First-principles data

- magnesia (MgO), substitutional Rh impurity at the Mg site, charge -1, spin 1, about Oh symmetry, nucleus: Mg with 6 O at 1.97 to 2.12 Å, 4.25 Å from the atom with the most spin, mean of 6 alike: PBEsol on HSE06 geometries (remark: the isotropic part lacks core polarization) isotropic part of the ²⁵Mg hyperfine tensor -2.83 MHz, anisotropic ²⁵Mg hyperfine coupling constant b (A∥ = a + 2b) -0.22 MHz
- (CH3)3CNH2(ad) → CH3C(CH2)(CH3)NH2(ad) + H(ad) on EtCp/Ir(111) (EtCp precoverage 1.9 × 10¹⁴ cm⁻²), 1.61 nm² surface supercell: harmonic transition-state theory on rev-vdW-DF2 (remark: this method missed its lab check on clean surfaces' barriers; may be too fast, as any rise to the separated fragments isn't counted) log₁₀ of the forward rate constant k_f (s⁻¹) at 200 °C 3.8, log₁₀ of the forward rate constant k_f (s⁻¹) at 300 °C 5.3, log₁₀ of the forward rate constant k_f (s⁻¹) at 400 °C 6.3
- exit-channel complex of the gas-phase NbHF4 + SiH4 → NbH2F3 + SiH3F ligand exchange, calculated as a singlet: ωB97M-V//ωB97X-D3(BJ) (remark: not checked against measurements) H − H(separated reactants) at 298 K 13.2 kJ/mol
- In-Ga-O in the amorphous phase (In:Ga at. ratio 1:2), In atom (bonded to 5 O; to 6 O without the defect; 2.47 Å from the defect) at an O vacancy (charge +2; the missing O was bonded to 1 In and 2 Ga; nearest metals Ga at 2.0 Å, Ga at 2.3 Å, In at 2.5 Å, Ga at 2.9 Å and Ga at 3.1 Å): r2SCAN (remark: not checked against measurements; a learned potential made the glass; without the cell's charged background, about 0.2 eV higher per unit of positive charge; with the core hole its sign may differ) initial-state indium 1s core-electron binding energy minus its mean value in the film without defects 0.19 eV, initial-state indium 1s core-electron binding energy minus that of the same atom without the defect 0.10 eV
- gas-phase dissociation ScEt2(OH) → ScEt2 + OH: ωB97M-V//ωB97X-D3(BJ) (remark: not checked against measurements) bond strength (BDE, 0 K) 5.68 eV
- β-Si3N4(0001) with 6.0 NH2 and 6.0 NH per nm², etch step (*N)SiF3 + HF(g) + HF(g) → *NH + HF(g) + SiF4(g) (HF breaking the last Si-N back bond, with a second HF as the proton's relay; once the site has reacted with 2 HF; the site also has a dative bond), 1.50 nm² cell: rev-vdW-DF2//r2SCAN+rVV10 (remark: not checked against measurements; the reference surface relaxed to a lower form) energy of reaction between the separated reactants and the separated products -0.62 eV, ΔE_rxn (separated reactants → adsorbed products, before desorption) -1.84 eV, energy required to desorb both product molecules into the gas phase 1.22 eV
- the gas-phase dissociation Sc(NHMe)3 → Sc(NHMe)2 + NHMe: r2SCAN-D4//ωB97X-D3(BJ) (remark: not checked against measurements) bond strength (BDE, 0 K) 3.80 eV
- one Cl atom on free-standing graphene with a six-atom hole (one ring) whose 6 rim atoms each carry one H: r2SCAN+rVV10 (remark: barely checked against measurements) energy of the most stable site referenced to the pristine-sheet adatom -0.78 eV
- the aqueous equilibrium [WO2(C2H3O2)(OH)(H2O)2] + C2H4O2 ⇌ [WO2(C2H4O2)2(OH)2] + H2O, ligand, in any protonation state: acetate: DLPNO-CCSD(T)/CBS//B3LYP-D4 plus ωB97M-V/SMD solvation with no outer waters (remark: not checked against measurements, and ωB97M-V/SMD's mean absolute error on binding constants is 9.3 log units) log K at 25 °C -1.7
- α-cristobalite SiO2(101) surface, reconstructed and NH2-decorated, after 0.6 HF/nm² have adsorbed, removal of one surface atom as H2O(g), surface unit cell of 1.63 nm²: rev-vdW-DF2//r2SCAN+rVV10 (remark: not checked against measurements; an upper bound; the surface is metastable, as it has a lower form) E_removal (easiest site found, any ligands from the surface) 4.00 eV
- bixbyite indium(III) oxide, substitutional Mo impurity at the In site adjacent to a substitutional C impurity at the O site, charge state +1, at the In site coordinated by 6 O at 2.13–2.23 Å: r2SCAN (remark: such values missed their lab check, which had only other elements) initial-state shift in In 3d core-electron binding energy (ΔCEBE) from its perfect-crystal value, for a single atom 2.7 Å from the defect center 0.50 eV, initial-state In 3d core-level binding-energy shift relative to the perfect crystal (single atom 3.0 Å from the defect center, lower value of the 2 inequivalent sites at that distance) 0.29 eV, initial-state In 3d core-level shift (CLS, binding-energy scale) from pristine bulk for one atom in the shell 3.0 Å from the defect center, higher in value of the shell's 2 site classes 0.38 eV, initial-state shift in In 3d core-electron binding energy (ΔCEBE) from its perfect-crystal value, for a single atom 3.7 Å from the defect center 0.48 eV, initial-state E_B(defective) − E_B(pristine) for In 3d, averaged over 2 atoms 3.9 Å from the defect center 0.46 eV
- clean In0.5Ga0.5As(110), C atom (bonded to 3 H and C) of intact adsorbed acetic acid, adsorbed at an areal density of 0.69/nm²: r2SCAN on r2SCAN+rVV10 geometries (remark: the alloy is an ordered stand-in) ground-state q_Bader(C) -0.03 e, Bader charge of C with the core hole (hole charge included) -1.14 e, Bader electron gain ΔN of the adsorbate in response to core ionization (overestimates the transferred charge) 0.19